Calculated properties

[r²SCAN with the gap of G₀W₀@r²SCAN, with independent particles] BiScCl6 in R3, gap: G0W0, wavelength: 193, period: 100, width: 30, height: 150: film n at 193 nm = 2.56, thin-film extinction coefficient (k) at λ = 193 nm = 0.54
[r2SCAN] SnTa2MoSe3S3 in P-1: bulk modulus K = 66 GPa